DFT results

At the r2SCAN meta-GGA level, zirconium diboride (#191) (AlB2 structure, sheared on the (0001) plane in the [1-100] direction, all other stresses zero) shows a Zr-B bond length (most elongated bond of this type) under a shear strain of 0% of 2.549 Å, a Zr-B bond length (most elongated bond of this type) under a shear strain of 1.4% of 2.567 Å, a Zr-B bond length (most elongated bond of this type) under a shear strain of 3.5% of 2.596 Å, a Zr-B bond length (most elongated bond of this type) under a shear strain of 7% of 2.648 Å, a Zr-B bond length (most elongated bond of this type) under a shear strain of 10.5% of 2.704 Å and a Zr-B bond length (most elongated bond of this type) under a shear strain of 14% of 2.763 Å.

At the ωB97M-V//ωB97X-D3(BJ) level, the dissociation of SiH2FI into SiH2F and I in the gas phase (remark: not checked against measurements) shows a D_0 of 3.27 eV.

At the rev-vdW-DF2 level, an ordered monolayer of the alkyne C6H10 (R-C≡CH → RCC* + ½ H2, R = butyl) on bare (111)-oriented copper surface (coverage 4.55 molecules nm⁻², 1 per surface cell) (remark: this kind of calculation missed its lab check; such tilts were far too large) shows an off-normal tilt of the molecular chains of 49 degrees.

According to collision theory for hard spheres 5 Å across, the bimolecular gas-phase exchange RhCl(CO)2 + Al(C2H5)3 → Rh(C2H5)(CO)2 + Al(C2H5)2Cl (remark: not checked against measurements; no saddle was found, and the real rate may be far lower) has an upper-bound log₁₀[k∞(100 °C)/(cm³ molec⁻¹ s⁻¹)] of -9.6, an upper-bound log₁₀[k∞(200 °C)/(cm³ molec⁻¹ s⁻¹)] of -9.5, an upper-bound log₁₀[k∞(300 °C)/(cm³ molec⁻¹ s⁻¹)] of -9.5 and an upper-bound log₁₀[k∞(400 °C)/(cm³ molec⁻¹ s⁻¹)] of -9.5.

According to r2SCAN meta-GGA, O_i in a-In2O3 (at a site where it rests at charge 0 as a peroxide ion, with O bonded to In at 2.21 Å, In at 2.45 Å, In at 2.57 Å, and O bonded to In at 2.18 Å, In at 2.23 Å, Fermi level at the conduction band minimum, against ½O2) (remark: a learned potential made the glass; not checked against measurements, and a related check on crystals missed; a single hole may be bound too weakly; one site in one model; a lower form of another sort isn't counted) has an E_form, charge state -1 of 0.13 eV.

According to HSE06 hybrid DFT, Hf2 Rh1 (#227) (relaxed using the r2SCAN functional) has a resistivity–mean free path product, constant-λ approximation of 22.5 ×10⁻¹⁶ Ω m².

According to PBEsol on HSE06 geometries, O incorporated on the N sublattice (O_{N}) in cubic boron nitride (charge 0, spin 1/2, about Td symmetry, nucleus: O with 4 B at 1.65 Å, part of the defect, 1.65 Å from the atom with the most spin) (remark: this charge is never the stable one; may not be the lowest state of this charge; not fully relaxed; the cell is far too small for this state) has a Fermi contact hyperfine coupling a_iso of ¹⁷O of -180 MHz, an anisotropic ¹⁷O hyperfine coupling constant b (A∥ = a + 2b) of 0.00 MHz, a ¹⁷O CQ of 0.00 MHz and a site spin magnetisation (Voronoi-cell integration) of 0.020 electrons.

According to PBE0-D3(BJ)//ωB97X-D3(BJ), the gas-phase dissociation TaF4(OiPr) → TaF4 + OiPr (remark: not checked against measurements) has a D_0 of 4.60 eV.

According to r2SCAN meta-GGA, an O atom (bonded to 2 Ga; to 3 Ga without the defect; 1.71 Å from the defect) at interstitial H (charge -1; as a hydroxyl; nearest metals Zn at 2.3 Å, Ga at 2.3 Å, Ga at 2.5 Å, Ga at 2.6 Å and Zn at 2.9 Å) in amorphous InGaZnO4 (remark: not checked against measurements; a learned potential made the glass; it may ionize in a larger cell; metals trap two of the electrons, and in HSE06 such forms are almost never as stable as charge +1; without the cell's charged background, about 0.2 eV higher per unit of positive charge; with the core hole its sign may differ) has an O 1s binding energy shift in the initial-state approximation, relative to the O mean in the pristine film of 0.01 eV and an O 1s BE shift (initial state only, same atom, defective minus pristine) of -0.04 eV.

According to r2SCAN+rVV10, Ta(NtBu)(NEt2)3 adsorbed on bare Ru(0001) (molecularly adsorbed at 0.63 per nm²) has a shortest bond length between an Ta atom of the adsorbate and an Ru atom of the surface of 2.49 Å, a shortest bond length between an N atom of the adsorbate and an Ru atom of the surface of 2.11 Å, a shortest bond length between an H atom of the adsorbate and an Ru atom of the surface of 1.99 Å, a maximum change in Ta–N bond length upon adsorption of 0.331 Å, a maximum change in C–N bond length upon adsorption of 0.044 Å and a maximum change in C–H bond length upon adsorption of 0.030 Å.

At the ωB97M-V//ωB97X-D3(BJ) level, the gas-phase dissociative electron attachment e⁻ + CHF2Br → CHF2 + Br⁻ (remark: not checked against measurements) shows a reaction threshold energy from thermochemistry at 0 K of -0.31 eV.

At the r2SCAN-D4/SMD//B3LYP-D4 level, aqueous Y-O scission with HF as the etching species (YF2(H2O)-OY(OH)2(H2O) cluster for Y2O3) (3 extra explicit H2O, [etchant] = 1 M, incoming ligand coordinates to the metal first) (remark: this method missed its lab check; the change with temperature is unreliable; the metal has fewer neighbors than in many solids, so may react far more easily than its film; the metal may hold too few waters; ωB97M-V's barriers on metals are below measured ones; forms with a further bridge, which can be much lower, were left out) shows a log10 of the Eyring rate constant per bond (s⁻¹) at 80 °C and 1 M etchant of 6.9.

At the HSE06 on r2SCAN+rVV10 geometries level, polar orthorhombic (Pca21) HfO2 with Nb on 3.12% of the cation sites and N on 1.56% of the anion sites (stress-free, one quasi-random Hf31NbO63N cell, uniform polarization reversal with the polar and spacer layers swapping roles) (remark: another path to the same state is lower) shows a calculated VBM–CBM gap (at the transition state) of 4.93 eV.

According to LAK, interstitial O in a stack of amorphous HfO2 and amorphous SiO2 between TiN(001) electrodes with 1.7 more O per nm² (2.0 Å from the electrode's outer plane at interface 1 (with the amorphous HfO2), 8.6×10¹³ per cm²) (remark: one site in one model; the defect moves or rebonds away from this site; includes a wider rearrangement of the stack; only its sign was checked against measurements) has a ΔΦB,n (> 0 when the effective work function increases) of 0.39 eV.

According to scalar-relativistic r2SCAN, a free pair of neutral gallium and technetium atoms (energetically most favorable electronic state identified) has a highest occupied orbital eigenvalue εH at 0.3 Å of -1.36 eV, a highest occupied orbital eigenvalue εH at 0.35 Å of -4.18 eV, a highest occupied orbital eigenvalue εH at 0.4 Å of -4.80 eV, a highest occupied orbital eigenvalue εH at 0.45 Å of -4.15 eV, a highest occupied orbital eigenvalue εH at 0.5 Å of -3.74 eV and a highest occupied orbital eigenvalue εH at 0.6 Å of -4.85 eV.

According to CCSD(T)//ωB97X-D3(BJ), the O⁻ + CI2⁺ ion-pair channel of gas-phase COI2 under electron impact (remark: not checked against measurements) has a reaction threshold energy from thermochemistry at 0 K of 13.98 eV.

At the LC-ωPBE-D3(BJ)/SMD//B3LYP-D4 level, the aqueous cleavage of the Si-Si bond of Si(SiH3)(PH2)(OH)-SiH3 (a cluster model of silicon with phosphorus) by OH⁻ (3 further explicit waters, etchant at 1 mol/L, associative path) (remark: this method missed its lab check) shows a ΔGRC relative to isolated reactants (T = 25 °C) of -14.1 kJ mol⁻¹, a Gibbs free energy of the first transition state (Si-O bond formation) relative to the separated reactants at 25 °C of 48.0 kJ mol⁻¹, a free energy of intermediate 1 (adduct) at 25 °C with respect to the separated reactants of 10.8 kJ mol⁻¹, a ΔG‡ of TS2 (Si–Si scission, 25 °C) measured from the separated reactants of 40.5 kJ mol⁻¹, a free energy of intermediate 2, with the bond cleaved and a new group on the centre, relative to the isolated reactants at 25 °C of 16.6 kJ mol⁻¹ and a G_rel of the 3rd TS (H transfer, T = 25 °C, zero at separated reactants) of 18.3 kJ mol⁻¹.

At the LAK on r2SCAN geometries level, a Zn atom (bonded to 4 O at 1.92 to 2.11 Å) in amorphous oxide of Ga and Zn in the atomic ratio 1:2 (pristine, quenched model 1) (remark: such values missed their lab check; a learned potential made the glass) shows a ⁶⁷Zn NMR quadrupolar coupling parameter C_Q of 20.9 MHz.

At the transition-state theory on HSE06-D3(BJ)//r2SCAN+rVV10 with a CCSD(T) cluster correction level, the etch step (*N)3Si(NH2) + HF(g) + HF(g) → (*N)2SiF(NH2) + *NH + HF(g) (HF breaking the Si-N back bond, with a second HF as the proton's relay) on β-Si3N4(10-10) with NH2 and NH coverages of 4.5 and 4.5 nm⁻² (simulation box with 1.32 nm² in-plane area) (remark: r2SCAN+rVV10 missed its lab check on barriers; a higher saddle may lie on the way; a lower adsorbed state, with the proton already passed, may exist; a lower path may exist; a proton is already shared or passed in the adsorbed state; the saddle covers only a later part of the step) shows a log10 of the rate constant in s⁻¹ for reaction from the adsorbed state at 25 °C of -22.1, a log10 of the rate constant in s⁻¹ for reaction from the adsorbed state at 250 °C of -7.0 and a log10 of the rate constant in s⁻¹ for reaction from the adsorbed state at 600 °C of 1.2.

According to r2SCAN meta-GGA, Os on Zr's site in monoclinic ZrO2 (P21/c) (net spin 0 μB at charge -2 and 1 μB at charge -3, in a metastable form at charge -2) (remark: a lower electronic state was found; one charge is never the lowest (negative U); such values missed their lab check) has an E_rel (q = -2, from the q = -3 geometry) of 0.76 eV, a Huang–Rhys factor on the q = -2 potential energy surface, starting from the q = -3 structure of 18, a ħω_eff, charge state q = -2, along the -2/-3 configuration coordinate of 33 meV, an E_rel (q = -3, from the q = -2 geometry) of 0.79 eV, a Huang–Rhys factor on the q = -3 potential energy surface, starting from the q = -2 structure of 18 and a ħω_eff, charge state q = -3, along the -2/-3 configuration coordinate of 35 meV.

According to r2SCAN+rVV10, Al0.75Sc0.25N (wurtzite), Mg content 2.08% and Si content 2.08% of cation sites (σ = 0, single SQS configuration, Al34Sc12SiMgN48) has an ε⊥(0) relative to c at fixed strain of 9.07 and a static k value along c at fixed strain of 11.92.

At the CCSD(T)//ωB97X-D3(BJ) level, the gas-phase dissociative ionization e⁻ + BuPO3H2 → CH2CH2P(O)(OH)2⁺ (rearranged) + C2H5 + 2 e⁻ (parent molecule: butylphosphonic acid) (remark: not checked against measurements) shows a reaction threshold energy from thermochemistry at 0 K of 11.40 eV.

According to r2SCAN+rVV10, one K atom on free-standing monolayer 1H-MoS2 with two S vacancies, one in each face and as close as they can be (remark: this method missed its lab check) has a −ΔE_ads at the most stable site, relative to the free atom of 2.97 eV, an energy of the transition state for crossing the sheet, with the free atom as zero of 4.82 eV, an energy at the most stable site relative to bulk K of -2.05 eV, a transition-state energy for passing through the sheet, relative to bulk K of 5.74 eV, an energy of the lowest-energy site referenced to the adatom on the pristine sheet of -1.03 eV and a saddle-point energy for permeation through the sheet, relative to an adatom on the pristine sheet of 6.76 eV.

At the r2SCAN meta-GGA level, diffusion of interstitial Cu in tantalum (#229) shows a Bader charge on Cu at the saddle point of -1.16 e, a Cu magnetic moment at the saddle point of 0.0 μ_B, a relaxation volume at the saddle point of 18.7 Å³ and a minimum Cu-Ta distance at the transition state of 2.27 Å.

According to HSE06-D3(BJ)//r2SCAN+rVV10, the reaction AlCl3(CO)* + CO(g) → AlCl3(CO)2* at a top Al atom (originally bonded to 3 O) on clean amorphous Al2O3 surface (periodic surface cell, 1.11 nm² in area) (remark: not checked against measurements; a state may be metastable; one patch of a glass that a learned potential made) has a ligand uptake energy (negative = exothermic) of -0.02 eV.

At the r2SCAN-D4//ωB97X-D3(BJ) level, the gas-phase dissociative ionization e⁻ + SnMe3Et → SnMe3 + C2H5⁺ + 2 e⁻ (remark: not checked against measurements) shows a reaction threshold energy from thermochemistry at 0 K of 10.76 eV.

At the scalar-relativistic PBE0 level, a free pair of neutral cobalt and barium atoms (lowest state found, classical two-body scattering using the repulsive portion of V(R), COM collision energy) (remark: not checked against measurements) shows a σMT(E = 100 eV) of 4.12 Å², a σMT(E = 300 eV) of 2.70 Å², a σMT(E = 1000 eV) of 1.54 Å² and a σMT(E = 3000 eV) of 0.816 Å².

At the r2SCAN-D4//ωB97X-D3(BJ) level, the gas-phase ion-pair formation e⁻ + MoCpMe(CO) → MoCpMe⁻ + CO⁺ + e⁻ (remark: not checked against measurements; a ground state's spin is unsure) shows a reaction threshold energy from thermochemistry at 0 K of 15.35 eV.

According to CCSD(T)//ωB97X-D3(BJ), the gas-phase dissociative ionization e⁻ + TaClBr3 → TaClBr2 + Br⁺ + 2 e⁻ (remark: not checked against measurements; a ground state's spin is unsure) has a reaction threshold energy from thermochemistry at 0 K of 15.43 eV.

According to rev-vdW-DF2, CH3NHCH2 adsorbed on Si-terminated CoSi2(111) has a closest C(ads)–Co(surf) contact of 2.08 Å, a closest N(ads)–Si(surf) contact of 1.91 Å, a r(C–H) within the adsorbate of 1.10 Å, a largest C-N bond length inside the adsorbate of 1.51 Å and a r(N–H) within the adsorbate of 1.03 Å.

At the harmonic transition-state theory on RPBE//rev-vdW-DF2 level, the surface reaction MoO(CH3)F3_ads → MoOF3_ads + CH3_ads over Mo(110) shows a log₁₀ of the forward rate constant kf (s⁻¹) at 200 °C of 9.8, a log₁₀ of the forward rate constant kf (s⁻¹) at 300 °C of 10.4, a log₁₀ of the forward rate constant kf (s⁻¹) at 400 °C of 10.8 and a lg(k_rev/s⁻¹) at 300 °C, site-normalised, unit coverages of 2.1.

According to PBEsol on HSE06 geometries, the model's only O atom bonded to two Hf in the amorphous HfO2 in a stack of HfO2 on GaN(0001) (remark: atoms' shifts narrowly missed their lab check; one small model of the interface) has an O 1s binding energy shift without final-state screening, with zero at the mean line inside the amorphous HfO2 film of -0.46 eV.